K2RbAsF6 (Fm-3m)
functional: G0W0+BSE
binding energy of the lowest direct exciton: 1.803 eV
energy of the lowest bright exciton: 4.532 eV
onset of strong absorption (10 per μm): 4.334 eV
reflectance at 589 nm: 4.782 %
refractive index at 589 nm: 1.560

YAlCl6 (C2), -2% biaxial strain parallel to (001)
functional: HSE06+BSE
binding energy of the lowest direct exciton: 1.349 eV
energy of the lowest bright exciton: 4.841 eV
refractive index at 589 nm with excitons: 1.903

C4H5N3O2 (P1), [010] axis strained uniaxially by +1%
functional: HSE06+BSE
binding energy of the lowest direct exciton: 2.693 eV
energy of the lowest bright exciton: 2.246 eV

K2CuAuC4 (P4/mmm)
functional: HSE06+BSE
binding energy of the lowest direct exciton: 0.791 eV

post-aragonite CaCO3
functional: HSE06+BSE
binding energy of the lowest direct exciton: 1.801 eV
energy of the lowest bright exciton: 5.719 eV
refractive index at 589 nm with excitons: 1.834
lab value: CaCO3 (calcite): refractive index 1.658 (at 589 nm, one index of a birefringent crystal)

CSe2 (P42/mnm), P41212 starting geometry
functional: evGW0+BSE
binding energy of the lowest direct exciton: 2.240 eV
refractive index at 589 nm with excitons: 1.845

C7H10N2O2 (P-1)
functional: HSE06+BSE
binding energy of the lowest direct exciton: 2.920 eV
energy of the lowest bright exciton: 4.229 eV
refractive index at 589 nm with excitons: 1.731

CaSnC2O6 (R-3), +3% biaxial strain parallel to (0001)
functional: G0W0+BSE
binding energy of the lowest direct exciton: 1.047 eV
energy of the lowest bright exciton: 5.307 eV
refractive index at 589 nm with excitons: 1.915

H3PO4 (Cm), 4 GPa
functional: HSE06+BSE
binding energy of the lowest direct exciton: 1.106 eV
refractive index at 589 nm with excitons: 1.660
lab value: H3PO4 (P21/c) at ambient pressure: refractive index 1.505 (at 589 nm, greatest principal value)

COS (R3m), +2% biaxial strain in (10-10), no Poisson relaxation
functional: HSE06+BSE
binding energy of the lowest direct exciton: 4.350 eV
energy of the lowest bright exciton: 4.834 eV

AgVO3 (C2/m), cell parameters taken from AgTaO3
functional: HSE06+BSE
binding energy of the lowest direct exciton: 0.614 eV
energy of the lowest bright exciton: 2.424 eV

Cs2SrBe2F8 (R-3m)
functional: HSE06+BSE
binding energy of the lowest direct exciton: 1.452 eV
energy of the lowest bright exciton: 7.650 eV
refractive index at 589 nm with excitons: 1.509

GeF4 (I-43m)
functional: HSE06+BSE
binding energy of the lowest direct exciton: 3.853 eV
energy of the lowest bright exciton: 5.318 eV
refractive index at 589 nm with excitons: 1.396

BiN2F5 (Immm), +3% biaxial strain in (100), no Poisson relaxation
functional: G0W0+BSE
binding energy of the lowest direct exciton: 3.819 eV
energy of the lowest bright exciton: 3.679 eV
refractive index at 589 nm with excitons: 1.433

reidite (ZrSiO4) (I41/a), +1.5% biaxial strain parallel to (110)
functional: HSE06+BSE
binding energy of the lowest direct exciton: 0.796 eV
energy of the lowest bright exciton: 5.257 eV
refractive index at 589 nm with excitons: 2.118
lab value: unstrained ZrSiO4 (phase not stated): refractive index 1.96 (mean index)

Tl3SbF6 (R3)
functional: HSE06+BSE
binding energy of the lowest direct exciton: 0.773 eV
energy of the lowest bright exciton: 3.933 eV
refractive index at 589 nm with excitons: 2.117